r²SCAN run on CoIr3 (Imm2) finished: interband part of Im ε(ω) at a photon energy of 3 eV = 24, interband part of Im ε(ω) at a photon energy of 5 eV = 8.7
r²SCAN run on O12PbSc2Se4 (P1) finished: distance between the nearest selenium and oxygen atoms = 1.68 Å, distance between the nearest scandium and oxygen atoms = 2.05 Å, distance between the nearest lead and oxygen atoms = 2.52 Å
r²SCAN run on IrNb3O12Rb2 (R-3m) finished: Bader volume averaged over Rb sites = 30.0 Å³, Bader volume averaged over Ir sites = 10.0 Å³, Bader volume averaged over Nb sites = 8.9 Å³, Bader volume averaged over O sites = 15.2 Å³
r2SCAN+rVV10 run on FrTaBr6 (C2/c) finished: theoretical E_g^dir = 2.32 eV, theoretical band gap including spin-orbit coupling = 2.08 eV, theoretical direct band gap with SOC = 2.11 eV
HSE run on CdO8P2Pt (C2/m) finished: theoretical E_g^dir = 3.64 eV, theoretical band gap including spin-orbit coupling = 3.39 eV, theoretical direct band gap with SOC = 3.67 eV
r2SCAN+rVV10 run on Ba2GaGeP (P21/m) finished: bulk elastic modulus = 33 GPa
r²SCAN run on In9Sc2Y (P4/mmm) finished: mean Bader effective charge Q_B of Y = 1.46 e, mean Bader effective charge Q_B of Sc = 1.38 e, mean Bader effective charge Q_B of In = -0.47 e
r2SCAN+rVV10 run on B2Rb2Se7 (C2/c) finished: ΔE_hull = 0.0 meV/atom, crystal binding energy relative to isolated atoms = 3.63 eV/atom, ρ = 4.10 g cm⁻³